Calculated properties

## WP3O9 (Cc), (1 0 -1)-oriented surface, P-terminated, with O beneath, from the bulk band edges
DFT-HSE06 results
electron affinity: 1.48 eV

## C10H14CdN4O4 (P-1), (0 0 1)-oriented surface, H-terminated, with H and H beneath, from the bulk band edges
DFT-HSE06 results
electron affinity: 0.57 eV

## MgGe(PO4)2 (C2/m), (1 1 -2)-oriented surface, terminated by 2 O, with PO2 beneath, from the bulk band edges
DFT-HSE06 results
electron affinity: 3.59 eV

## VF4 (vanadium(IV) fluoride) (P21/c), (3 1 -1)-oriented surface, terminated by F (out of V2F2), with 2 F, F, V2F (out of V2F2) and F beneath, from the bulk band edges
DFT-HSE06 results
electron affinity: 6.43 eV

## NaCdSb (Pnma), (101) surface, ending in NaSb over Na, from the bulk band edges
r²SCAN+rVV10 results
electron affinity: 3.22 eV

## K2NaAlP2 (Ibam), (1 0 1)-oriented surface, P-terminated, with K2NaAl beneath, from the bulk band edges
DFT-HSE06 results
electron affinity: 1.25 eV

## BeCdSi2As4 (I-4), (1 0 1)-oriented surface, Cd-terminated, with As beneath, from the bulk band edges
DFT-HSE06 results
electron affinity: 3.39 eV

## SrCaSe2 (R-3m), (10-14)-oriented surface, SrCaSe2-terminated, with SrCaSe2 beneath, from the bulk band edges
DFT-HSE06 results
electron affinity: 2.11 eV

## Ta4Rh5Sb5 (I-4), (110) surface, ending in half a plane of Sb over Rh, from the bulk band edges
DFT-r2SCAN results
electron affinity: 3.70 eV

## La2Si2O7 (lanthanum pyrosilicate) (C2/m), (0 1 0)-oriented surface, La-terminated, with 2 O beneath, from the bulk band edges
DFT-HSE06 results
electron affinity: -0.54 eV

## C8H10BaN2O7 (C2/c), (11-1) surface, ending in H2O (out of CH4O2N) over CH, C (out of CO), O (out of CO), H, BaCO, CH2ON (out of CH4O2N) and CON, from the bulk band edges
r²SCAN+rVV10 results
electron affinity: 1.89 eV

## GaIrS (Pmn21), (1 1 0)-oriented surface, GaS-terminated, with Ir beneath, from the bulk band edges
DFT-r2SCAN results
electron affinity: 4.38 eV